DFT results

Calculations on rock-salt InAs [Fm-3m] with LDA (VWN) yield a density of states within about 0.2 eV of the Fermi energy of 0.584 states/eV per atom and an average Fermi velocity of 8.429 10⁵ m/s. Calculations on Co$_{3}$PtNb$_{2}$ [R$\bar{3}$m] (+2% uniaxial strain parallel to [1$\bar{1}$00]) with MS1 yield a density of states within about 0.2 eV of the Fermi energy of 1.214 states/eV per atom. Calculations on Mo$_{2}$Co$_{2}$Nb$_{3}$ [R$\bar{3}$m] with DFT (PBEsol) yield a density of states within about 0.2 eV of the Fermi energy of 1.098 states/eV per atom, a spin polarisation in the vicinity of the Fermi level of 5.04 % and a largest on-site spin moment of 1.244 Bohr magnetons. With DFT (r2SCAN), we obtain for AlCo$_{2}$Mn [Fm$\bar{3}$m] a density of states within about 0.2 eV of the Fermi energy of 0.568 states/eV per atom, an average Fermi velocity of 1.893 10⁵ m/s, a spin polarisation in the vicinity of the Fermi level of 30.94 %, a G$_{H}$ of 117.4 GPa, a Hill Young's modulus E$_{H}$ of 293.4 GPa and an elastic stiffness coefficient c$_{11}$ of 286.1 GPa. Calculations on RuMoSi [P$\bar{6}$m2] with hybrid DFT (HSE06) yield a density of states within about 0.2 eV of the Fermi energy of 0.235 states/eV per atom and an average Fermi velocity of 7.207 10⁵ m/s. Calculations on Ni$_{4}$InCo [Pm] with DFT (PBEsol) yield a density of states within about 0.2 eV of the Fermi energy of 1.257 states/eV per atom, a spin polarisation in the vicinity of the Fermi level of -63.43 % and a largest on-site spin moment of 1.601 Bohr magnetons. Calculations on AgCu2Sn4 [R-3m] with DFT (r2SCAN) yield a density of states within about 0.2 eV of the Fermi energy of 0.383 states/eV per atom. With LAK, we obtain for SrAuAs [P-6m2] (+2.4% biaxial strain in the (0001) plane, other dimensions held) a density of states within about 0.2 eV of the Fermi energy of 0.032 states/eV per atom. Calculations on Tl$_{2}$PBi [I$\bar{4}$2d] (shear strain of +1.5% between the [001] and [110] directions) with hybrid DFT (HSE06) yield a density of states within about 0.2 eV of the Fermi energy of 0.043 states/eV per atom. With DFT-LDA, we obtain for SnSc$_{5}$ZrAl [Amm2] a density of states within about 0.2 eV of the Fermi energy of 1.636 states/eV per atom. Calculations on PtRh$_{4}$Ti$_{5}$ [P4/mmm] (lattice parameters set to Ti$_{5}$Co$_{4}$Pt values) with DFT (r2SCAN) yield a density of states within about 0.2 eV of the Fermi energy of 1.178 states/eV per atom. Calculations on PbW$_{3}$ [Pm$\bar{3}$n] ((111) plane strained biaxially by +1.5%) with r2SCAN+rVV10 yield a density of states within about 0.2 eV of the Fermi energy of 0.567 states/eV per atom, an energy relative to the unstrained structure of 7.197 meV/atom and a mean in-plane normal stress in the tension-positive convention of 4.331 GPa. With DFT (r2SCAN), we obtain for Mo$_{2}$Ta$_{2}$CN$_{3}$ [P3m1] (-0.5% uniaxial strain parallel to [0001]) a density of states within about 0.2 eV of the Fermi energy of 0.305 states/eV per atom, an energy relative to the unstrained structure of 0.608 meV/atom and a uniaxial stress (tension positive) of -3.500 GPa. With WC, we obtain for Hg$_{3}$SnSTe$_{3}$ [P3m1] (lattice parameters set to SnCd$_{3}$STe$_{3}$ values) a density of states within about 0.2 eV of the Fermi energy of 0.061 states/eV per atom. With WC, we obtain for CuPdLa$_{2}$O$_{6}$ [R$\bar{3}$] ((0001)-plane biaxial strain: +3%, cell clamped out of plane) a density of states within about 0.2 eV of the Fermi energy of 0.575 states/eV per atom. Calculations on Ag$_{3}$Li [Pm$\bar{3}$m] (lattice parameters set to PtAg$_{3}$ values) with DFT (PBEsol) yield a density of states within about 0.2 eV of the Fermi energy of 0.276 states/eV per atom, an average Fermi velocity of 9.788 10⁵ m/s, a G$_{H}$ of 29.25 GPa, a Hill Young's modulus E$_{H}$ of 78.36 GPa, an elastic stiffness coefficient c$_{11}$ of 102.6 GPa and an elastic stiffness coefficient c$_{12}$ of 70.57 GPa.